Computed values

Within LAK on r²SCAN geometries, bulk InAs (F-43m) in which Cd substitutes for 6.25% of the In (N_Cd = 1.1×10²¹ cm⁻³) (non-SOC calculation, ordered array of charge-neutral dopants, undoped r2SCAN+rVV10 cell parameters) (remark: not checked against measurements) is found to have a number of valence-band holes per acceptor of 1.
nitrogen substituting for oxygen in amorphous indium gallium zinc oxide (In:Ga:Zn = 2:2:1) (oxygen position formerly bound to one zinc atom at 2.13 Å and three indium atoms at 2.12, 2.19 and 2.25 Å) was studied in DFT-r2SCAN (remark: a learned potential made the glass; not checked against measurements, and a related check on crystals missed; the RPA puts such levels lower in energy; one site in one model), where its (+1/-1) defect level below the bottom of the conduction band equals 0.66 eV.
Within ωB97M-V//r²SCAN+rVV10, the etch step (*O)3Si(OH) + H2O(g) + H2O(g) → (*O)2Si(OH)2 + *OH + H2O(g) (H2O breaking the Si-O back bond, with a second H2O as the proton's relay) on amorphous SiO2 surface bearing 4.1 OH per square nanometre (initial d(Si–O) = 1.59, 1.61, 1.64, 1.65 Å at one Si site, 1.45 nm² supercell) (remark: not checked against measurements; one patch of a glass that a learned potential made; one site of one small amorphous model; the surface is metastable, as it has a lower form) is found to have a combined adsorption energy of the two reactant molecules before reaction (negative = exothermic) of -1.27 eV, a reaction energy from the separated reactants to the separated products of -0.97 eV, an energy of the separated products relative to the separated reactants, at the most favourable site found of -1.23 eV and a ΔE from separated reactants to adsorbed products, prior to desorption of -1.65 eV.
Within DFT (LDA), Al-doped rutile TiO2 with 1 Al replacing Ti and 1 interstitial H per 8 formula units ((110) film, -2% biaxial misfit strain, most stable of the configurations tested, P1 phase, ideal rutile frame with a ≤ b) (remark: not checked against measurements; undoped rutile TiO2 comes out much too soft; includes local shifts around the defects) is found to have an average polar displacement of Ti along a of 0.039 Å, a mean Ti polar displacement ⟨ub⟩ of 0.029 Å and an average polar displacement of Ti along c of 0.041 Å.
Within LAK on r²SCAN geometries, an O atom (bonded to 1 In and 3 Zn; to 1 In and 4 Zn without the defect; 2.61 Å from the defect) at an O vacancy (charge +2; the missing O was bonded to 1 In and 4 Zn; nearest metals Zn at 2.0 Å, Zn at 2.0 Å, In at 2.3 Å, Zn at 2.8 Å and Zn at 2.9 Å) in amorphous In-Zn oxide (In:Zn = 1:3) (remark: such values missed their lab check; a learned potential made the glass) is found to have a ¹⁷O NMR quadrupolar coupling parameter C_Q of -2.04 MHz.
the gas-phase dissociative ionization e⁻ + Si(iPr)3 → Si(iPr)2⁺ + iPr + 2 e⁻ was studied in ωB97M-V//ωB97X-D3(BJ) (remark: not checked against measurements), where its thermochemical threshold at 0 K equals 9.55 eV.
the third intermediate in the aqueous cleavage of the Si-N bond of Si(NH2)3-NHCH3 (a cluster model of SiCN) by HF with H3O⁺ (3 further explicit waters, etchant at 1 mol/L, its parts already together, associative path; at this point: adduct) was studied in B3LYP-D4/C-PCM, where its silicon–nitrogen separation along the bond to the leaving group equals 1.864 Å, its Si–O bond distance (new bond) equals 1.637 Å and its angle θ between the newly formed bond and the bond to the leaving group (LG) equals 111 °.
wurtzite Al0.67Sc0.33N with Ca on 8.33% of the cation sites and Hf on 8.33% of the cation sites (stress-free, one quasi-random Al24Sc16Hf4Ca4N48 cell) was studied in DFT-PBEsol (remark: not checked against measurements), where its lattice parameter a equals 3.404 Å and its cell length c equals 4.879 Å.
An ordered monolayer of the phosphonic acid C4H11O3P (R-PO(OH)2 → RPO3* + H2, R = butyl) on bare Cu(100) surface (grafting density 5.26 molecules/nm², 2 per simulation cell) was studied in rev-vdW-DF2 (remark: this kind of calculation missed its lab check), where its monolayer thickness (top atom of the uncoated surface to top atom of the molecules, excluding H) equals 7.0 Å.
Within DFT-r2SCAN, an O atom (bonded to 2 In and 1 Zn; to 3 In and 1 Zn without the defect; 2.74 Å from the defect) at interstitial H (charge +1; as a hydroxyl; nearest metals Zn at 2.5 Å, Ga at 2.5 Å, In at 2.6 Å, In at 2.8 Å and In at 2.9 Å) in amorphous In-Ga-Zn oxide (In:Ga:Zn = 3:1:2) (remark: not checked against measurements; a learned potential made the glass; without the cell's charged background, about 0.2 eV higher per unit of positive charge; with the core hole its sign may differ) is found to have an initial-state ΔBE(O 1s) vs. the O mean in the defect-free film of -0.03 eV and an O 1s binding energy shift in the initial-state approximation, relative to the same atom without the defect of 0.28 eV.
Within B2GP-PLYP-D3(BJ)//ωB97X-D3(BJ), the gas-phase dissociative electron attachment e⁻ + Si(tBu)Cl2 → SiCl2⁻ + tBu (remark: not checked against measurements) is found to have a thermochemical threshold at 0 K of 0.57 eV.
antipolar HfO2 (orthorhombic, Pbca, No. 61) with cation-site occupancies of 6.25% Al and 3.12% Si and a compensating O-site vacancy fraction of 1.56% (zero stress, one Hf29Al2SiO63 special quasirandom structure (SQS)) was studied in DFT-PBEsol (remark: not checked against measurements), where its shortest lattice parameter of the pseudocubic cell equals 4.988 Å, its intermediate-length cell edge in the pseudocubic setting equals 5.031 Å and its longest pseudocubic lattice constant equals 5.162 Å.
the gas-phase dissociation Zn(NHtBu)2⁺ → Zn(NHtBu)⁺ + NHtBu was studied in ωB97M-V//ωB97X-D3(BJ) (remark: not checked against measurements), where its dissociation energy (T = 0 K) equals 3.21 eV.
gas-phase ligand exchange between TiF4 and SiH2I2 to form TiF3I and SiH2FI was studied in r²SCAN-D4//ωB97X-D3(BJ) (remark: not checked against measurements), where its activation enthalpy at 298 K relative to the separated reactants on the singlet surface equals 58.7 kJ mol⁻¹.
the gas-phase ion-pair process e⁻ + GeH(NH2)2 → GeH(NH2)⁺ + NH2⁻ + e⁻ was studied in B2GP-PLYP-D3(BJ)//ωB97X-D3(BJ) (remark: not checked against measurements), where its thermochemical threshold at 0 K equals 9.85 eV.
Within transition-state theory on r²SCAN+rVV10, the reaction Si-C + H2O → Si-OH + H-C of one molecule with one Si-C bond in amorphous SiOCN with 11% H (modelled as Si40O40N18C10H14) (at one 1.88 Å bond picked as typical, with the attacked Si bonded to 2 O, 1 N and 1 C, and the leaving C to 4 Si at angles of 105°, 111° and 122° to the bond) (remark: not checked against measurements; the glass is a bond-switching model; no tunnelling or back reaction) is found to have a decadic logarithm of the kinetic prefactor in s⁻¹ with the zero-point vibrational term at 25 °C of 14.0, a log10 of the rate constant in s⁻¹ from the pre-reaction complex at 400 °C of -2.3, a log10(r/s⁻¹) for the per-bond rate r at 400 °C and an equilibrium gas pressure of 1 bar of -6.5, a decadic logarithm of the kinetic prefactor in s⁻¹ with the zero-point vibrational term at 400 °C of 12.8, a log10 of the rate constant in s⁻¹ from the pre-reaction complex at 900 °C of 3.7 and a log10(r/s⁻¹) for the per-bond rate r at 900 °C and an equilibrium gas pressure of 1 bar of -1.4.
MoO2Cl2 adsorbed on a full inhibitor layer of hexafluoroacetylacetone (enol) (bound by Hhfac + NH2* → C5HO2F6* + NH3; 1.7 per nm²) on a-Si3N4 slab terminated by NH2 (4.3 nm⁻²) and NH (4.3 nm⁻²) (1.16 nm² supercell, gas pressure 10 Pa) was studied in transition-state theory on HSE06-D3(BJ)//r²SCAN+rVV10 (remark: not checked against measurements; one patch of a glass that a learned potential made; the slab has a lower form; with estimated vibrations), where its log₁₀ of the equilibrium fractional surface coverage of the undissociated molecule at 400 °C, reactions excluded equals -10.0.
Within r²SCAN+rVV10, SiHMe3 adsorbed on Ir(111), with a quarter layer of O in fcc hollows (2×2) (coverage 0.98 per nm², reacted: split into SiC3H9 (on O) and H (on O), 1 Si-H bond opened) (remark: not checked against measurements; other products may be lower) is found to have a reactive chemisorption energy, gas-phase reference (negative = exothermic) of -2.49 eV.
Within DFT-r2SCAN, H interstitial in amorphous In-Ga-Zn-O (In:Ga:Zn = 2:1:3) (q = -1, d(H–Ga) = 1.65 Å, d(H–In) = 1.93 Å, d_min(H···O) = 2.41 Å) (remark: a learned potential made the glass; this method's wavenumbers just missed their lab check) is found to have a highest H vibrational frequency in the harmonic approximation of 1712 cm⁻¹ and a net Bader charge of H of -0.47 e.
the reaction HI* + O* → OH* + I* on Ni/Si-terminated NiSi(010) (axes b < a < c) was studied in r²SCAN+rVV10//rev-vdW-DF2 (remark: the same calculation in rev-vdW-DF2 missed its lab check; a lower minimum lies just before the saddle), where its activation barrier from reactants adsorbed at infinite separation equals 0.12 eV.
Within rev-vdW-DF2, H atom transfer from adsorbed CH2 to the Si-terminated NbSi2(10-12) surface, leaving CH* (remark: not checked against measurements) is found to have a reaction energy with each species adsorbed separately of -0.16 eV.
Ta_i diffusion in m-HfO2 (path: the lowest for long-range travel along one line, charge +2) was studied in DFT-PBEsol (remark: a rival form or path lies close; not checked against measurements), where its migration volume ΔVm = ∂Em/∂P equals 0.3 Å3.
Within ωB97M-V//ωB97X-D3(BJ), the reaction GaHBr2⁺(g) → GaHBr⁺(g) + Br(g) (remark: not checked against measurements) is found to have a dissociation energy (T = 0 K) of 0.88 eV.
An O atom (bonded to 2 In and 1 Ga; 3.75 Å from the defect) at an O vacancy holding one H (charge -1; as H on metal; the missing O was bonded to 3 In; nearest metals In at 1.6 Å, In at 1.9 Å, In at 2.1 Å, Zn at 3.0 Å and Zn at 3.3 Å) in a-InGaZnO4 (low density, 4.75 g/cc) was studied in HSE06 on r²SCAN geometries (remark: such values missed their lab check; a learned potential made the glass; it may ionize in a larger cell; metals trap two of the electrons, and in HSE06 such forms are almost never as stable as charge +1), where its ¹⁷O NMR quadrupolar coupling parameter C_Q equals -4.10 MHz.